Simulation summary

Formula & Symmetry & Case & Functional & Remark & Result \\
\hline
Ba$_{2}$SrZn$_{2}$Ga$_{2}$ & R$\bar{3}$m, #166 & - & r2SCAN+rVV10 & - & principal component of the electric field gradient at the barium site 2.14 ×10²¹ V/m²; (V$_{xx}$ − V$_{yy}$)/V$_{zz}$ at the Ba site 0.00; Ba quadrupolar coupling magnitude 12.2 MHz; maximum barium nuclear quadrupole resonance (NQR) frequency 6.11 MHz; principal component of the electric field gradient at the strontium site 0.24 ×10²¹ V/m²; (V$_{xx}$ − V$_{yy}$)/V$_{zz}$ at the Sr site 0.00 \\
half-Heusler HfRhSb & F$\bar{4}$3m, #216 & - & GW (G0W0@r2SCAN) & - & calculated band gap including spin-orbit coupling 1.36 eV \\
rhombohedral BaTiO$_{3}$ & - & H$_{\mathrm{i}}$, in the growth that favours it most & r2SCAN with HSE06 band edges & further charges may be stable & defect formation energy with E$_{F}$ halfway between the VBM and CBM 0.46 eV \\
Ba3Au4Al4 & I-43m & 197Au Mössbauer spectrum & r2SCAN & - & quadrupolar splitting for Au -2.46 mm/s; principal component of the electric field gradient at the gold site -23.2 ×10²¹ V/m²; (V$_{xx}$ − V$_{yy}$)/V$_{zz}$ at the Au site 0.00 \\
Fe$_{2}$(C$_{2}$O$_{4}$)(HPO$_{4}$)$_{2}$·2H$_{2}$O & P$\bar{1}$, #2 & - & r2SCAN with spin–orbit coupling & - & anisotropy constant K 0.056 MJ/m³; magnetic anisotropy energy (MAE) 0.046 meV per magnetic atom \\
BiScOsO$_{6}$ & P$\bar{3}$1c, #163 & 189Os Mössbauer parameters & r2SCAN & - & nuclear quadrupole coupling constant of osmium -0.17 mm/s; principal component of the electric field gradient at the osmium site -0.25 ×10²¹ V/m²; (V$_{xx}$ − V$_{yy}$)/V$_{zz}$ at the Os site 0.00 \\
Y6Cu2Ag & Immm & - & r2SCAN & - & net magnetic moment μ 0.01 μB per atom \\
AgV$_{2}$S$_{4}$ & C2/m, #12 & - & r2SCAN with spin–orbit coupling & - & anisotropy constant K 0.064 MJ/m³; magnetic anisotropy energy (MAE) 0.025 meV per magnetic atom; anisotropy field 0.59 T; magnetic hardness parameter 1.03; theoretical (BH)_max 15 kJ/m³ \\
Co$_{2}$FePaO$_{6}$ & R3, #146 & - & r2SCAN & - & T$_{CW}$ -124 K \\
A-site-ordered perovskite LaCu$_{3}$Mn$_{4}$O$_{12}$ & - & - & r2SCAN & - & magnetic ordering (Curie) temperature 297 K; magnetic transition temperature from mean-field theory (MFT) 336 K; T$_{CW}$ 336 K; width of the magnon spectrum 86 meV; quadratic spin-wave dispersion coefficient 333 meV Å²; exchange stiffness constant A$_{ex}$ 6.8 pJ/m \\
CuNbO$_{3}$ & P2$_{1}$/c, #14 & Cu$_{\mathrm{Nb}}$ & r2SCAN with HSE06 band edges & further charges may be stable & transition level ε(3-/2-) measured down from the CBM 0.65 eV; transition level ε(4-/3-) measured down from the CBM 0.45 eV \\
Fe$_{4}$Co$_{3}$ & R$\bar{3}$m, #166 & - & r2SCAN with spin–orbit coupling & - & anisotropy constant K -0.012 MJ/m³; magnetic anisotropy energy (MAE) -0.0008 meV per magnetic atom \\
P$_{2}$S$_{7}$ & P$\bar{1}$, #2 & - & r2SCAN with spin–orbit coupling & - & intrinsic σ/τ at 900 K 2.4e-05 ×10¹⁸ per Ω m s \\
CaLuAuTe3 & P21/m & - & r2SCAN+rVV10 & - & principal component of the electric field gradient at the gold site 11.1 ×10²¹ V/m²; (V$_{xx}$ − V$_{yy}$)/V$_{zz}$ at the Au site 0.58; Au quadrupolar coupling magnitude 147 MHz; maximum gold nuclear quadrupole resonance (NQR) frequency 77.7 MHz \\
cryolite-type Na$_{3}$NiF$_{6}$ & - & - & r2SCAN+U & - & Ni magnetic moment 0.90 μB \\
FeNi$_{2}$ & C2/m, #12 & - & r2SCAN with spin–orbit coupling & - & orbital moment of Fe with magnetisation in the [1 0 −0.80] direction 0.059 μB; orbital moment of Fe with magnetisation in the [0.45 0 1] direction 0.054 μB \\
AgCrIrO$_{6}$ & P$\bar{3}$1c, #163 & 193Ir Mössbauer parameters & r2SCAN & - & quadrupolar splitting for Ir 0.62 mm/s; principal component of the electric field gradient at the iridium site 3.65 ×10²¹ V/m²; (V$_{xx}$ − V$_{yy}$)/V$_{zz}$ at the Ir site 0.78 \\
amorphous ZrO2 & - & Cr on Zr's site, mean over sites & HSE06 & this method missed its lab check; a learned potential made the glass & vertical (Franck–Condon) 0 → +1 transition level above the VBM 0.07 eV; E$_{CBM}$ − ε$_{vert}$(0→+1) 5.11 eV; vertical (Franck–Condon) 0 → -1 transition level above the VBM 3.29 eV; E$_{CBM}$ − ε$_{vert}$(0→-1) 1.91 eV \\
P4/nmm Bi2OS2(001) on P63/mmc CuScO2(11-20) & - & - & r2SCAN+rVV10 with HSE06 band edges & - & valence band offset (film relative to the substrate) 0.00 eV; conduction band offset (film relative to the substrate) -2.99 eV \\
BaIrO3 & Cmcm & - & r2SCAN & - & principal component of the electric field gradient at the iridium site 5.21 ×10²¹ V/m²; (V$_{xx}$ − V$_{yy}$)/V$_{zz}$ at the Ir site 0.52 \\
LaY$_{2}$Mg$_{3}$RhIr$_{2}$ & Amm2, #38 & - & r2SCAN & - & (V$_{xx}$ − V$_{yy}$)/V$_{zz}$ at the La site 0.59 \\
ZnS & P3m1 & holes & HSE06 with spin–orbit coupling & - & Seebeck coefficient S at T = 600 K and doping concentration 1e+18 cm⁻³ 658 uV/K; Seebeck coefficient S at T = 600 K and doping concentration 1e+19 cm⁻³ 460 uV/K; Seebeck coefficient S at T = 600 K and doping concentration 1e+20 cm⁻³ 269 uV/K; Seebeck coefficient S at T = 600 K and doping concentration 1e+21 cm⁻³ 110 uV/K \\
Sc$_{3}$Ni$_{8}$Pt & R3m, #160 & - & r2SCAN & - & principal component of the electric field gradient at the platinum site 1.08 ×10²¹ V/m²; (V$_{xx}$ − V$_{yy}$)/V$_{zz}$ at the Pt site 0.00 \\
Tb$_{4}$Mg$_{3}$Co$_{2}$ & P2/m, #10 & - & r2SCAN & - & lowest magnon velocity 7.7 km/s \\